DFT results

Task: estimate the r²SCAN result for vacancy-assisted diffusion of substitutional zirconium on gold sites in face-centered cubic Au (path: the lowest for long-range travel).
Answer: migration barrier 1.27 eV

Task: estimate the PBEsol result for diffusion of the interstitial O along the (211) twin boundary in θ-CuAl2 (remark: not checked against measurements).
Answer: migration barrier (along [01-1]) 1.54 eV, migration barrier (in the plane, perpendicular to [01-1]) 1.54 eV, migration barrier in the easiest direction minus the bulk's 0.36 eV and migration barrier in the easiest direction minus the bulk's, plus the segregation energy -0.05 eV